Relaxed structures from a DFT study of these cases:
- MoCl5 adsorbed on a full inhibitor layer of trimethoxy(propyl)silane (bound by Si(nPr)(OMe)3 + H* → SiC5H13O2* + CH4O; 1.6 per nm²) on amorphous Ta2O5 with 4.7 OH per nm²
- the reaction O-H* + MoCl5 → O-MoCl4* + HCl at a full inhibitor layer of trimethoxy(propyl)silane (bound by Si(nPr)(OMe)3 + H* → SiC5H13O2* + CH4O; 1.6 per nm²) on amorphous Ta2O5 with 4.7 OH per nm²
- the reaction O-[C5H13O2Si]* + MoCl5 → O-MoCl4* + [C5H13O2Si]Cl at a full inhibitor layer of trimethoxy(propyl)silane (bound by Si(nPr)(OMe)3 + H* → SiC5H13O2* + CH4O; 1.6 per nm²) on amorphous Ta2O5 with 4.7 OH per nm²
- the reaction MoCl5 → MoCl4* + Cl* at a full inhibitor layer of trimethoxy(propyl)silane (bound by Si(nPr)(OMe)3 + H* → SiC5H13O2* + CH4O; 1.6 per nm²) on amorphous Ta2O5 with 4.7 OH per nm²
- MoCl5 adsorbed on a full inhibitor layer of trimethoxy(propyl)silane (bound by Si(nPr)(OMe)3 + H* → SiC5H13O2* + CH4O; 1.6 per nm²), less one molecule per cell, on amorphous Ta2O5 with 4.7 OH per nm²
- the reaction O-H* + MoCl5 → O-MoCl4* + HCl at a full inhibitor layer of trimethoxy(propyl)silane (bound by Si(nPr)(OMe)3 + H* → SiC5H13O2* + CH4O; 1.6 per nm²), less one molecule per cell, on amorphous Ta2O5 with 4.7 OH per nm²
- the reaction O-[C5H13O2Si]* + MoCl5 → O-MoCl4* + [C5H13O2Si]Cl at a full inhibitor layer of trimethoxy(propyl)silane (bound by Si(nPr)(OMe)3 + H* → SiC5H13O2* + CH4O; 1.6 per nm²), less one molecule per cell, on amorphous Ta2O5 with 4.7 OH per nm²
- the reaction MoCl5 → MoCl4* + Cl* at a full inhibitor layer of trimethoxy(propyl)silane (bound by Si(nPr)(OMe)3 + H* → SiC5H13O2* + CH4O; 1.6 per nm²), less one molecule per cell, on amorphous Ta2O5 with 4.7 OH per nm²

They can include metastable forms and reference structures, such as a clean host or a free molecule. Learned potentials proposed many of the starting structures, and made any amorphous part.

A slab (C10Cl5H36MoO70Si2Ta24, net moment 1 μB), relaxed in r2SCAN+rVV10 with the first 49 atoms held:
148
Lattice="11.1278 0 0 -0.443 11.4116 0 0 0 30" pbc="T T F"
H 3.724 9.519 6
H 2.882 7.387 6.176
O 2.842 9.295 6.318
O 2.924 6.495 6.567
H 0.595 9.244 6.573
H 1.854 0.684 7.546
O 0.745 9.534 7.479
H 6.773 5.905 7.679
O 9.882 7.999 7.74
O 7.698 6.181 7.752
O 4.599 10.291 7.785
O 2.536 0.328 8.125
O 4.84 5.154 8.054
Ta 2.679 9.712 8.248
Ta 3.183 6.081 8.387
O 7.596 0.341 8.471
O 9.711 10.951 8.577
H 5.228 4.593 8.747
O 1.61 5.16 8.701
O 10.525 2.332 8.774
O 10.202 5.142 8.752
Ta 9.133 6.652 8.841
O 3.209 7.957 8.753
Ta 5.841 0.005 9.033
O 1.934 2.64 8.963
Ta 10.502 9.309 9.037
O 4.866 1.625 9.154
Ta 9.224 1.087 9.33
Ta 0.371 3.85 9.551
O 7.918 2.576 9.663
O 1.227 9.525 9.707
Ta 3.028 1.444 9.814
O 8.508 8.423 9.819
O 3.427 10.754 9.916
O -0.254 7.551 10.129
O 3.652 5.793 10.381
O 8.093 5.995 10.474
O 5.946 4.169 10.618
O 5.814 10.594 10.649
Ta 7.89 4.029 10.814
O 9.86 3.814 10.904
O 9.649 0.663 11.041
O 5.704 8.032 10.97
O 10.435 9.963 11.014
O 1.763 1.004 11.234
O 3.557 2.826 11.165
O 1.224 3.877 11.188
Ta 7.494 7.897 11.373
O 2.809 8.551 11.393
Ta 4.324 4.616 11.553
Ta 0.809 8.408 11.564
Ta 4.375 9.511 11.6
Ta -0.198 11.396 12.215
O 1.278 6.776 12.486
O 7.69 9.399 12.487
O 3.807 11.205 12.512
O -0.061 2.016 12.584
O 8 3.468 12.566
Ta 1.936 2.714 12.706
O 10.231 8.074 12.739
O 1.004 9.967 12.714
O 5.36 5.584 12.842
Ta 10.004 3.59 12.976
O 2.916 4.617 12.96
O 9.894 5.425 13.03
O 7.706 6.839 13.016
O 4.803 8.973 13.349
O 1.656 0.846 13.726
O 3.551 2.312 13.693
O 9.726 11.073 13.688
O 0.743 3.929 13.783
Ta 3.52 0.394 14.076
Ta 1.747 5.803 14.09
Ta 9.638 7.035 14.124
O 7.267 0.084 14.214
Ta 8.187 10.199 14.175
Ta 6.491 5.939 14.296
O 2.959 7.18 14.553
O 9.329 3.254 14.793
O 6.392 4.175 15.02
O 0.131 6.593 14.957
O 8.69 8.529 14.99
O 2.951 10.094 15.009
O 8.304 5.766 15.241
Ta 4.082 8.571 15.162
O 5.584 7.136 15.288
O 4.898 0.838 15.413
H 0.267 2.34 15.753
O 2.239 4.87 15.751
O 5.731 9.711 15.84
H 1.942 1.933 15.864
Ta 8.029 3.873 15.969
Ta 6.611 0.439 16.053
O 8.12 10.899 16.16
O 7.397 2.146 16.424
C 1.093 2.283 16.464
H 6.084 9.236 16.605
H 8.442 10.383 16.905
H 0.728 0.255 17.045
Si 1.684 3.96 16.969
O 3.729 8.279 17.035
H 4.451 3.103 17.083
H 1.514 6.613 17.411
C 0.792 1.232 17.539
H 9.776 1.549 17.63
O 9.122 4.339 17.622
H 10.155 4.494 17.599
O 0.436 4.842 17.641
H -0.223 6.794 17.693
Cl 6.373 5.01 17.819
H 1.216 9.383 17.842
O 6.301 0.045 17.861
H 3.567 1.856 17.99
C 3.898 2.899 18.004
C 0.662 6.226 17.971
H 1.622 1.164 18.247
O 2.792 3.789 18.153
C 10.633 1.492 18.305
H 5.589 10.62 18.309
Si 3.859 8.396 18.647
H 3.307 6.03 18.843
Cl 8.553 7.095 18.832
H 10.689 2.427 18.867
H 4.563 3.041 18.856
O 5.339 9.11 18.913
C 1.391 9.463 18.921
H 10.431 0.696 19.026
H 0.838 6.306 19.043
O 2.779 9.48 19.214
H 0.959 10.397 19.277
Mo 8.19 4.869 19.398
H 0.887 8.634 19.429
C 3.773 6.762 19.509
H 4.798 6.396 19.629
Cl 7.64 2.69 19.716
C 5.907 9.152 20.23
H 6.818 9.749 20.178
Cl 10.151 4.72 20.551
H 6.16 8.146 20.568
H 2.38 4.694 20.724
H 2.08 7.193 20.802
C 3.074 6.739 20.876
H 5.213 9.62 20.932
Cl 6.945 5.527 21.207
C 2.945 5.32 21.418
H 3.93 4.863 21.539
H 3.626 7.362 21.588
H 2.443 5.303 22.387

A slab (C10Cl5H36MoO70Si2Ta24, net moment 1 μB), relaxed in r2SCAN+rVV10 with the first 49 atoms held:
148
Lattice="11.1278 0 0 -0.443 11.4116 0 0 0 30" pbc="T T F"
H 3.724 9.519 6
H 2.882 7.387 6.176
O 2.842 9.295 6.318
O 2.924 6.495 6.567
H 0.595 9.244 6.573
H 1.854 0.684 7.546
O 0.745 9.534 7.479
H 6.773 5.905 7.679
O 9.882 7.999 7.74
O 7.698 6.181 7.752
O 4.599 10.291 7.785
O 2.536 0.328 8.125
O 4.84 5.154 8.054
Ta 2.679 9.712 8.248
Ta 3.183 6.081 8.387
O 7.596 0.341 8.471
O 9.711 10.951 8.577
H 5.228 4.593 8.747
O 1.61 5.16 8.701
O 10.525 2.332 8.774
O 10.202 5.142 8.752
Ta 9.133 6.652 8.841
O 3.209 7.957 8.753
Ta 5.841 0.005 9.033
O 1.934 2.64 8.963
Ta 10.502 9.309 9.037
O 4.866 1.625 9.154
Ta 9.224 1.087 9.33
Ta 0.371 3.85 9.551
O 7.918 2.576 9.663
O 1.227 9.525 9.707
Ta 3.028 1.444 9.814
O 8.508 8.423 9.819
O 3.427 10.754 9.916
O -0.254 7.551 10.129
O 3.652 5.793 10.381
O 8.093 5.995 10.474
O 5.946 4.169 10.618
O 5.814 10.594 10.649
Ta 7.89 4.029 10.814
O 9.86 3.814 10.904
O 9.649 0.663 11.041
O 5.704 8.032 10.97
O 10.435 9.963 11.014
O 1.763 1.004 11.234
O 3.557 2.826 11.165
O 1.224 3.877 11.188
Ta 7.494 7.897 11.373
O 2.809 8.551 11.393
Ta 4.329 4.612 11.552
Ta 0.809 8.432 11.555
Ta 4.373 9.515 11.586
Ta -0.212 11.41 12.22
O 1.289 6.775 12.463
O 7.697 9.392 12.486
O 3.792 11.203 12.495
O -0.072 2.03 12.58
O 7.991 3.488 12.575
Ta 1.922 2.725 12.703
O 1.014 9.989 12.703
O 10.266 8.078 12.758
O 2.914 4.626 12.944
O 5.385 5.525 12.867
Ta 9.991 3.596 13.007
O 9.905 5.433 13.012
O 7.714 6.836 13.025
O 4.806 8.974 13.331
O 1.627 0.862 13.732
O 3.533 2.314 13.683
O 9.721 11.059 13.69
O 0.754 3.94 13.8
Ta 1.75 5.827 14.047
Ta 3.493 0.392 14.053
Ta 9.639 7.029 14.124
O 7.282 0.107 14.166
Ta 8.17 10.197 14.182
Ta 6.507 5.915 14.325
O 2.926 7.23 14.548
O 9.353 3.265 14.801
O 0.137 6.556 14.962
O 8.698 8.52 14.992
O 2.955 10.107 15.014
O 6.387 4.204 15.148
Ta 4.096 8.589 15.135
O 4.892 0.86 15.343
O 8.336 5.748 15.264
O 5.569 7.122 15.268
H 0.641 2.318 15.694
O 2.399 4.9 15.699
O 5.778 9.715 15.734
Ta 6.587 0.428 16.007
Ta 8.055 3.862 16.042
H 2.239 1.793 16.145
O 8.093 10.897 16.161
O 7.432 2.111 16.339
H -0.374 11.289 16.322
C 1.335 2.289 16.536
H 6.118 9.241 16.531
Si 1.993 3.965 16.918
H 8.411 10.386 16.911
O 3.812 8.322 17.046
H 1.204 10.957 17.029
C 0.215 11.38 17.238
H 4.725 2.874 17.333
H 1.854 6.623 17.497
H 0.09 6.877 17.515
O 9.39 4.048 17.615
H 10.885 4.605 17.621
C 0.761 1.428 17.665
O 0.718 4.906 17.655
O 6.118 0.101 17.783
H 10.896 1.796 17.934
C 0.913 6.328 17.957
H -0.255 10.772 18.017
O 3.082 3.9 18.113
Cl 6.792 4.765 18.071
O 6.188 8.442 18.072
C 4.06 2.853 18.198
H 3.576 1.874 18.257
H 5.193 10.919 18.401
Si 4.593 8.331 18.467
H 8.182 8.589 18.482
H 1.366 1.514 18.573
C 7.236 8.866 18.949
H 4.129 5.995 18.961
H 0.931 6.428 19.037
H 2.295 10.154 19.043
H 4.649 3.018 19.098
H 7.187 9.946 19.106
Cl 8.421 1.719 19.309
O 4.332 9.766 19.258
Mo 8.881 4 19.411
C 4.1 6.923 19.542
Cl 9.343 6.278 19.764
H 3.041 7.071 19.794
C 3.073 10.147 19.812
H 7.178 8.353 19.909
H 3.177 11.149 20.225
Cl 10.852 3.518 20.452
H 5.938 6.507 20.598
H 2.786 9.464 20.614
C 4.902 6.762 20.84
Cl 7.39 4.108 21.148
H 4.281 4.723 21.205
H 4.934 7.712 21.386
C 4.311 5.679 21.733
H 3.288 5.929 22.023
H 4.899 5.542 22.642

A slab (C10Cl5H36MoO70Si2Ta24, net moment 1 μB), relaxed in r2SCAN+rVV10 with the first 49 atoms held:
148
Lattice="11.1278 0 0 -0.443 11.4116 0 0 0 30" pbc="T T F"
H 3.724 9.519 6
H 2.882 7.387 6.176
O 2.842 9.295 6.318
O 2.924 6.495 6.567
H 0.595 9.244 6.573
H 1.854 0.684 7.546
O 0.745 9.534 7.479
H 6.773 5.905 7.679
O 9.882 7.999 7.74
O 7.698 6.181 7.752
O 4.599 10.291 7.785
O 2.536 0.328 8.125
O 4.84 5.154 8.054
Ta 2.679 9.712 8.248
Ta 3.183 6.081 8.387
O 7.596 0.341 8.471
O 9.711 10.951 8.577
H 5.228 4.593 8.747
O 1.61 5.16 8.701
O 10.525 2.332 8.774
O 10.202 5.142 8.752
Ta 9.133 6.652 8.841
O 3.209 7.957 8.753
Ta 5.841 0.005 9.033
O 1.934 2.64 8.963
Ta 10.502 9.309 9.037
O 4.866 1.625 9.154
Ta 9.224 1.087 9.33
Ta 0.371 3.85 9.551
O 7.918 2.576 9.663
O 1.227 9.525 9.707
Ta 3.028 1.444 9.814
O 8.508 8.423 9.819
O 3.427 10.754 9.916
O -0.254 7.551 10.129
O 3.652 5.793 10.381
O 8.093 5.995 10.474
O 5.946 4.169 10.618
O 5.814 10.594 10.649
Ta 7.89 4.029 10.814
O 9.86 3.814 10.904
O 9.649 0.663 11.041
O 5.704 8.032 10.97
O 10.435 9.963 11.014
O 1.763 1.004 11.234
O 3.557 2.826 11.165
O 1.224 3.877 11.188
Ta 7.494 7.897 11.373
O 2.809 8.551 11.393
Ta 4.325 4.612 11.55
Ta 0.81 8.417 11.558
Ta 4.373 9.515 11.6
Ta -0.199 11.398 12.214
O 1.278 6.776 12.463
O 7.69 9.401 12.48
O 3.801 11.204 12.515
O -0.06 2.016 12.581
O 7.999 3.469 12.565
Ta 1.935 2.719 12.715
O 10.239 8.078 12.738
O 1.011 9.978 12.711
O 2.911 4.62 12.949
O 5.365 5.557 12.856
Ta 10.007 3.59 12.974
O 9.893 5.427 13.019
O 7.702 6.838 13.017
O 4.804 8.974 13.349
O 3.561 2.32 13.687
O 9.732 11.067 13.69
O 1.657 0.868 13.756
O 0.742 3.929 13.788
Ta 3.523 0.407 14.08
Ta 1.75 5.815 14.067
Ta 9.641 7.031 14.117
O 7.279 0.097 14.202
Ta 8.189 10.195 14.168
Ta 6.496 5.928 14.306
O 2.944 7.208 14.541
O 9.328 3.252 14.779
O 0.135 6.583 14.945
O 8.691 8.523 14.981
O 2.962 10.109 15.022
O 6.408 4.175 15.059
O 8.315 5.764 15.247
Ta 4.085 8.577 15.16
O 5.582 7.129 15.288
O 4.907 0.853 15.409
O 2.294 4.878 15.701
O 5.736 9.718 15.817
Ta 6.623 0.446 16.039
Ta 8.057 3.874 15.987
H -0.01 2.554 16.139
O 8.098 10.86 16.148
H 1.522 1.748 16.197
O 7.441 2.133 16.425
H 6.101 9.242 16.576
C 0.888 2.447 16.755
H 8.439 10.353 16.89
H 4.492 3.081 16.962
Si 1.737 4.075 16.982
O 3.765 8.286 17.043
H 1.739 6.759 17.396
H -0.358 11.28 17.368
H 10.261 4.618 17.535
H 0 7.032 17.541
H 9.806 0.913 17.59
O 9.269 4.331 17.58
O 0.57 5.052 17.661
O 6.305 0.044 17.847
H 3.459 1.877 17.761
H 2.245 10.548 17.794
C 3.914 2.868 17.866
Cl 6.492 4.875 17.907
C 0.834 6.445 17.917
C 10.767 0.626 18.02
C 0.536 1.849 18.129
O 2.921 3.868 18.089
H 5.634 10.595 18.275
H 1.458 1.602 18.665
H 0.035 2.599 18.75
H 4.585 2.854 18.725
Cl 8.696 7.047 18.733
Si 3.933 8.316 18.658
H 3.53 5.927 18.849
O 5.404 9.094 18.866
C 2.432 10.532 18.874
H 10.58 0.176 18.999
H 0.943 6.595 18.992
H 3.243 11.232 19.102
O 2.749 9.219 19.32
Mo 8.417 4.85 19.403
H 1.531 10.852 19.395
C 3.946 6.686 19.518
H 4.992 6.387 19.65
Cl 7.972 2.637 19.713
C 6.001 9.132 20.172
H 6.755 9.919 20.172
H 6.479 8.176 20.395
Cl 10.376 4.734 20.548
H 2.631 4.546 20.697
H 2.222 7.026 20.79
C 3.232 6.616 20.876
H 5.252 9.356 20.936
Cl 7.183 5.54 21.199
C 3.168 5.187 21.401
H 4.172 4.773 21.522
H 3.747 7.257 21.601
H 2.662 5.136 22.368

A slab (C10H36O70Si2Ta24), relaxed in r2SCAN+rVV10 with the first 49 atoms held:
142
Lattice="11.1278 0 0 -0.443 11.4116 0 0 0 30" pbc="T T F"
H 3.724 9.519 6
H 2.882 7.387 6.176
O 2.842 9.295 6.318
O 2.924 6.495 6.567
H 0.595 9.244 6.573
H 1.854 0.684 7.546
O 0.745 9.534 7.479
H 6.773 5.905 7.679
O 9.882 7.999 7.74
O 7.698 6.181 7.752
O 4.599 10.291 7.785
O 2.536 0.328 8.125
O 4.84 5.154 8.054
Ta 2.679 9.712 8.248
Ta 3.183 6.081 8.387
O 7.596 0.341 8.471
O 9.711 10.951 8.577
H 5.228 4.593 8.747
O 1.61 5.16 8.701
O 10.525 2.332 8.774
O 10.202 5.142 8.752
Ta 9.133 6.652 8.841
O 3.209 7.957 8.753
Ta 5.841 0.005 9.033
O 1.934 2.64 8.963
Ta 10.502 9.309 9.037
O 4.866 1.625 9.154
Ta 9.224 1.087 9.33
Ta 0.371 3.85 9.551
O 7.918 2.576 9.663
O 1.227 9.525 9.707
Ta 3.028 1.444 9.814
O 8.508 8.423 9.819
O 3.427 10.754 9.916
O -0.254 7.551 10.129
O 3.652 5.793 10.381
O 8.093 5.995 10.474
O 5.946 4.169 10.618
O 5.814 10.594 10.649
Ta 7.89 4.029 10.814
O 9.86 3.814 10.904
O 9.649 0.663 11.041
O 5.704 8.032 10.97
O 10.435 9.963 11.014
O 1.763 1.004 11.234
O 3.557 2.826 11.165
O 1.224 3.877 11.188
Ta 7.494 7.897 11.373
O 2.809 8.551 11.393
Ta 4.322 4.609 11.56
Ta 0.804 8.415 11.563
Ta 4.372 9.512 11.592
Ta -0.206 11.4 12.214
O 1.281 6.796 12.503
O 7.683 9.409 12.471
O 3.791 11.192 12.518
O -0.05 2.021 12.559
O 8.003 3.518 12.585
Ta 1.941 2.714 12.708
O 10.216 8.086 12.708
O 1.006 9.978 12.713
O 5.385 5.463 12.914
Ta 10.037 3.605 12.953
O 2.914 4.619 12.97
O 9.956 5.441 12.994
O 7.691 6.834 13.009
O 4.81 8.969 13.34
O 1.633 0.859 13.745
O 3.558 2.294 13.678
O 9.715 11.072 13.681
O 0.762 3.922 13.793
Ta 3.486 0.379 14.077
Ta 1.734 5.811 14.103
Ta 9.638 7.038 14.098
O 7.241 0.078 14.179
Ta 8.173 10.195 14.161
Ta 6.5 5.92 14.352
O 3.005 7.141 14.546
O 9.403 3.167 14.742
O 0.129 6.644 14.951
O 8.674 8.521 14.971
O 2.931 10.067 15.002
O 8.369 5.702 15.15
Ta 4.089 8.57 15.137
O 5.642 7.189 15.29
O 4.839 0.827 15.43
O 6.34 4.343 15.405
H 0.377 2.316 15.745
O 2.125 4.945 15.821
O 5.716 9.728 15.806
Ta 8.135 3.814 15.937
Ta 6.58 0.432 16.005
H 2.024 1.909 16.125
O 8.099 10.897 16.129
O 7.37 2.116 16.33
H 10.606 11.282 16.327
C 1.101 2.322 16.561
H 6.054 9.264 16.593
H 4.367 3.5 16.865
H 8.447 10.398 16.872
H 1.107 10.983 16.913
Si 1.608 4.03 17.05
O 3.78 8.275 17.032
C 0.121 11.356 17.206
H 1.064 6.739 17.536
O 8.89 4.254 17.58
C 0.639 1.391 17.686
H 9.865 4.419 17.723
O 6.34 0.047 17.849
O 0.342 4.797 17.805
H 3.851 2.132 17.884
C 3.998 3.217 17.856
H 10.783 1.713 18.043
H -0.262 10.687 17.984
O 2.784 3.897 18.182
H 2.969 10.578 18.246
H 5.807 10.569 18.236
C 0.508 6.147 18.266
H 10.644 6.582 18.391
H 1.316 1.469 18.545
Si 4.324 8.137 18.548
O 5.858 8.828 18.453
H 4.748 3.483 18.601
H 3.65 5.829 18.77
H 5.379 5.983 18.829
H 1.032 6.15 19.224
C 4.451 6.428 19.213
H 7.712 9.232 19.226
C 3.044 10.372 19.319
H 7.162 7.557 19.463
C 6.85 8.604 19.457
O 3.411 9.017 19.568
H 2.073 10.555 19.78
H 3.78 11.052 19.756
H 6.473 8.878 20.446
C 4.387 6.298 20.742
H 3.656 4.263 20.751
H 5.41 4.391 20.899
H 3.458 6.751 21.097
C 4.463 4.847 21.199
H 5.193 6.873 21.211
H 4.384 4.765 22.285

A slab (C10H36O70Si2Ta24), relaxed in r2SCAN+rVV10 with the first 49 atoms held:
142
Lattice="11.1278 0 0 -0.443 11.4116 0 0 0 30" pbc="T T F"
H 3.724 9.519 6
H 2.882 7.387 6.176
O 2.842 9.295 6.318
O 2.924 6.495 6.567
H 0.595 9.244 6.573
H 1.854 0.684 7.546
O 0.745 9.534 7.479
H 6.773 5.905 7.679
O 9.882 7.999 7.74
O 7.698 6.181 7.752
O 4.599 10.291 7.785
O 2.536 0.328 8.125
O 4.84 5.154 8.054
Ta 2.679 9.712 8.248
Ta 3.183 6.081 8.387
O 7.596 0.341 8.471
O 9.711 10.951 8.577
H 5.228 4.593 8.747
O 1.61 5.16 8.701
O 10.525 2.332 8.774
O 10.202 5.142 8.752
Ta 9.133 6.652 8.841
O 3.209 7.957 8.753
Ta 5.841 0.005 9.033
O 1.934 2.64 8.963
Ta 10.502 9.309 9.037
O 4.866 1.625 9.154
Ta 9.224 1.087 9.33
Ta 0.371 3.85 9.551
O 7.918 2.576 9.663
O 1.227 9.525 9.707
Ta 3.028 1.444 9.814
O 8.508 8.423 9.819
O 3.427 10.754 9.916
O -0.254 7.551 10.129
O 3.652 5.793 10.381
O 8.093 5.995 10.474
O 5.946 4.169 10.618
O 5.814 10.594 10.649
Ta 7.89 4.029 10.814
O 9.86 3.814 10.904
O 9.649 0.663 11.041
O 5.704 8.032 10.97
O 10.435 9.963 11.014
O 1.763 1.004 11.234
O 3.557 2.826 11.165
O 1.224 3.877 11.188
Ta 7.494 7.897 11.373
O 2.809 8.551 11.393
Ta 4.323 4.609 11.559
Ta 0.803 8.418 11.561
Ta 4.371 9.516 11.592
Ta -0.206 11.402 12.216
O 1.272 6.79 12.486
O 7.691 9.407 12.471
O 3.787 11.198 12.514
O -0.045 2.023 12.558
O 8.005 3.518 12.586
Ta 1.946 2.716 12.71
O 10.217 8.088 12.712
O 1.004 9.98 12.714
O 5.39 5.456 12.911
Ta 10.04 3.605 12.952
O 2.914 4.618 12.967
O 9.959 5.441 12.988
O 7.691 6.831 13.007
O 4.809 8.984 13.342
O 1.639 0.865 13.749
O 3.565 2.299 13.681
O 9.716 11.086 13.688
O 0.767 3.922 13.797
Ta 3.493 0.386 14.078
Ta 1.726 5.815 14.089
Ta 9.633 7.034 14.095
O 7.231 0.042 14.194
Ta 8.178 10.193 14.161
Ta 6.5 5.916 14.352
O 2.99 7.159 14.509
O 9.416 3.165 14.742
O 0.126 6.64 14.947
O 8.669 8.512 14.973
O 2.92 10.073 15
O 8.369 5.695 15.149
Ta 4.071 8.571 15.13
O 5.62 7.189 15.262
O 4.85 0.814 15.437
O 6.339 4.331 15.397
H 0.546 2.337 15.76
O 2.156 4.98 15.812
Ta 8.131 3.794 15.929
O 5.665 9.717 15.866
Ta 6.573 0.398 16.044
H 2.185 1.961 16.221
O 8.078 10.854 16.153
O 7.393 2.085 16.307
H 10.63 11.365 16.347
C 1.234 2.36 16.608
H 6.065 9.187 16.585
H 8.405 10.323 16.884
H 1.132 11.018 16.9
H 4.458 3.96 16.959
O 3.713 8.23 17.026
Si 1.653 4.099 17.068
C 0.161 11.41 17.216
O 8.874 4.226 17.58
H 1.134 6.735 17.583
C 0.725 1.434 17.715
H 9.85 4.386 17.712
O 0.32 4.815 17.753
O 6.294 0.099 17.887
C 4.116 3.62 17.94
H 10.529 6.643 17.944
H 4.146 2.526 17.963
H -0.234 10.741 17.988
H 10.877 1.786 18.066
C 0.374 6.193 18.15
O 6.067 8.157 18.136
O 2.803 4.097 18.238
H 5.335 10.853 18.403
Si 4.452 8.246 18.459
H 1.394 1.48 18.582
H 8.047 8.06 18.609
H 4.799 4.001 18.704
H 2.32 10.107 18.675
H 3.486 6.087 18.986
C 7.128 8.466 19.033
H 0.593 6.254 19.218
H 7.224 9.549 19.154
O 4.316 9.743 19.165
C 3.047 10.327 19.461
H 3.178 11.407 19.526
C 3.787 6.95 19.589
H 2.849 7.343 20.006
H 6.969 8.016 20.014
H 5.614 6.065 20.318
H 2.674 9.956 20.419
C 4.693 6.484 20.734
H 3.699 4.582 21.002
H 4.995 7.336 21.353
C 4.011 5.437 21.605
H 3.114 5.848 22.074
H 4.669 5.077 22.397

A slab (C10Cl5H36MoO70Si2Ta24, net moment 1 μB), relaxed in r2SCAN+rVV10 with the first 49 atoms held:
148
Lattice="11.1278 0 0 -0.443 11.4116 0 0 0 30" pbc="T T F"
H 3.724 9.519 6
H 2.882 7.387 6.176
O 2.842 9.295 6.318
O 2.924 6.495 6.567
H 0.595 9.244 6.573
H 1.854 0.684 7.546
O 0.745 9.534 7.479
H 6.773 5.905 7.679
O 9.882 7.999 7.74
O 7.698 6.181 7.752
O 4.599 10.291 7.785
O 2.536 0.328 8.125
O 4.84 5.154 8.054
Ta 2.679 9.712 8.248
Ta 3.183 6.081 8.387
O 7.596 0.341 8.471
O 9.711 10.951 8.577
H 5.228 4.593 8.747
O 1.61 5.16 8.701
O 10.525 2.332 8.774
O 10.202 5.142 8.752
Ta 9.133 6.652 8.841
O 3.209 7.957 8.753
Ta 5.841 0.005 9.033
O 1.934 2.64 8.963
Ta 10.502 9.309 9.037
O 4.866 1.625 9.154
Ta 9.224 1.087 9.33
Ta 0.371 3.85 9.551
O 7.918 2.576 9.663
O 1.227 9.525 9.707
Ta 3.028 1.444 9.814
O 8.508 8.423 9.819
O 3.427 10.754 9.916
O -0.254 7.551 10.129
O 3.652 5.793 10.381
O 8.093 5.995 10.474
O 5.946 4.169 10.618
O 5.814 10.594 10.649
Ta 7.89 4.029 10.814
O 9.86 3.814 10.904
O 9.649 0.663 11.041
O 5.704 8.032 10.97
O 10.435 9.963 11.014
O 1.763 1.004 11.234
O 3.557 2.826 11.165
O 1.224 3.877 11.188
Ta 7.494 7.897 11.373
O 2.809 8.551 11.393
Ta 4.328 4.612 11.552
Ta 0.808 8.433 11.555
Ta 4.373 9.515 11.59
Ta 0.231 0 12.219
O 1.286 6.772 12.457
O 7.702 9.391 12.484
O 3.787 11.2 12.5
O -0.07 2.031 12.575
O 7.995 3.489 12.575
Ta 1.924 2.726 12.702
O 1.015 9.99 12.703
O 10.27 8.079 12.766
O 2.912 4.628 12.939
O 5.384 5.532 12.863
Ta 9.995 3.596 13.006
O 9.912 5.434 13.014
O 7.715 6.835 13.024
O 4.805 8.975 13.337
O 1.622 0.862 13.732
O 3.531 2.313 13.683
O 9.723 11.064 13.691
O 0.759 3.935 13.81
Ta 1.746 5.83 14.042
Ta 3.489 0.392 14.058
Ta 9.641 7.026 14.13
O 7.271 0.085 14.163
Ta 8.176 10.195 14.18
Ta 6.506 5.915 14.32
O 2.915 7.243 14.536
O 9.361 3.26 14.797
O 0.139 6.552 14.969
O 8.693 8.515 14.991
O 2.959 10.111 15.026
O 6.391 4.193 15.122
Ta 4.092 8.585 15.14
O 4.892 0.866 15.34
O 8.332 5.745 15.267
O 5.567 7.121 15.266
H 1.059 2.183 15.654
O 2.437 4.918 15.68
O 5.759 9.717 15.759
Ta 6.582 0.422 16.006
Ta 8.048 3.849 16.025
O 8.088 10.886 16.161
O 7.455 2.09 16.315
H -0.341 11.352 16.293
H 2.575 1.69 16.389
C 1.624 2.213 16.588
H 6.106 9.245 16.553
Si 2.164 3.947 16.898
H 8.408 10.372 16.907
O 3.81 8.289 17.052
H 1.159 10.893 17.094
C 0.201 11.402 17.241
O 9.379 4.053 17.605
H -0.161 4.451 17.583
H 0.113 6.707 17.601
C 0.849 1.441 17.663
O 0.793 4.747 17.67
H 1.884 6.501 17.652
O 6.109 0.124 17.787
H 11.002 1.907 17.825
O 3.344 4.074 17.993
H -0.367 10.85 17.996
Cl 6.735 4.639 18.064
C 0.932 6.158 18.052
O 6.178 8.469 18.107
H 5.159 10.946 18.388
H 3.88 2.131 18.52
Si 4.579 8.344 18.477
H 8.162 8.675 18.537
H 1.366 1.48 18.626
C 3.689 3.104 18.982
C 7.204 8.943 18.985
H 4.152 6.02 19.056
H 0.898 6.203 19.136
H 2.199 9.896 19.057
H 7.129 10.025 19.11
O 4.277 9.794 19.228
Cl 8.497 1.701 19.314
Mo 8.858 4.001 19.39
H 4.606 3.438 19.465
C 4.112 6.966 19.604
H 2.895 3.013 19.729
Cl 9.225 6.299 19.717
C 2.999 10.137 19.762
H 3.053 7.112 19.862
H 7.146 8.456 19.957
H 2.988 11.21 19.952
Cl 10.843 3.604 20.462
H 5.96 6.584 20.652
H 2.827 9.61 20.703
C 4.935 6.878 20.897
Cl 7.358 4.078 21.131
H 4.297 4.882 21.438
H 4.999 7.863 21.374
C 4.345 5.878 21.882
H 3.33 6.165 22.167
H 4.945 5.808 22.791
